Calculated properties

r²SCAN+U predicts that Mg₄Mo₂O₉ in P3̄c1 (spin-paired calculation) has a density of 4.58 g/cm³.

r²SCAN+rVV10 predicts that Li₄CdGe₂Te₃S₄ in C2 has a density of 3.88 g/cm³, an energy above competing phases of 32 meV/atom and a cohesive energy of 3.37 eV/atom.

PBEsol predicts that U₃Ni₃Sb₄ in I4̄3d has a density of 11.55 g/cm³ and a states at Fermi level of 2.29 per eV per atom.

r2SCAN gives thallium magnesium fluoride in P6₃/mmc a density of 6.75 g/cm³, an energy above competing phases of 1 meV/atom and a cohesive energy of 4.35 eV/atom.

r2SCAN predicts that Mn₃Pd₆Pb in C2/m has a density of 10.69 g/cm³, an energy above competing phases of 25 meV/atom, a cohesive energy of 4.14 eV/atom and a states at Fermi level of 0.20 per eV per atom.

r2SCAN predicts that Pd₄Al in I4/m has a density of 10.29 g/cm³, an energy above competing phases of 27 meV/atom, a cohesive energy of 4.51 eV/atom and a states at Fermi level of 0.41 per eV per atom.

r²SCAN+D4 predicts that AsSeS in C2 has a density of 4.02 g/cm³ and an energy above competing phases of 23 meV/atom.

r2SCAN predicts that Mn₄AlB₅ in Cmcm has a density of 5.64 g/cm³, an energy above competing phases of 20 meV/atom and a states at Fermi level of 0.33 per eV per atom.